{"formula": "ScRu2CoGa4(11-20)", "sg": "R-3m, No. 166", "case": "4.2 Å thick film", "xc": "PET-OMat-S (machine-learned potential)", "γ_surf [J m⁻²]": 1.22}
{"formula": "HfNiGe(1 1 0)", "sg": "F-43m, No. 216", "case": "6.1 Å thick film", "xc": "DFT-r2SCAN", "γ_surf [J m⁻²]": 2.38}